First-principles data

Formula  Space group  Functional  Remark  Formation energy [eV per atom]
monoclinic ordered Hf0.5Ti0.5Se2  C2/m, No. 12  DFT (LDA)  doubtful: it includes the strain energy of another functional's geometry  -1.27
cubic Ga2ScAu  Fm-3m, No. 225  MS2  doubtful: it includes the strain energy of another functional's geometry  -0.45
monoclinic ordered Zr0.75Ti0.25PtSi  Pm, No. 6  DFT-PBEsol  -  -1.19
orthorhombic SnTi3O4  Imm2, No. 44  DFT-PBEsol  -  -2.19
hexagonal AuLuGe  P63mc, No. 186  AM05  -  -0.80
rhombohedral ScLiTe2  R3m, No. 160  SevenNet-0 (machine-learned potential)  -  -1.01
GeGa2Te4  I-4m2  rev-vdW-DF2  doubtful: it includes the strain energy of another functional's geometry  -0.06
tetragonal ordered Si0.5Ge0.5ZrO4  P-4m2, No. 115  DFT-PBEsol  -  -2.55